{"compound": "ZrWMo2S8", "space_group": "P3m1", "method": "optB88-vdW", "density of states within about 0.4 eV of the Fermi level [states/eV per atom]": 0.142}
{"compound": "Co3 Hf1 Zr2", "space_group": "#164", "method": "r2SCAN+rVV10", "density of states within about 0.4 eV of the Fermi level [states/eV per atom]": 0.526, "spin polarisation near the Fermi level [%]": 59.14, "largest spin moment on one atom [μB]": 1.468}
{"compound": "Y3Sn7", "space_group": "Cmmm", "system": "neutral Sn vacancy (site 1 of 4), 30-atom cell", "method": "LDA", "density of states within about 0.4 eV of the Fermi level [states/eV per atom]": 0.404}
{"compound": "A15 Nb3Sn", "space_group": "Pm-3n", "system": "Bi substituting for Nb, 1 in 24", "method": "PBEsol", "density of states within about 0.4 eV of the Fermi level [states/eV per atom]": 0.912}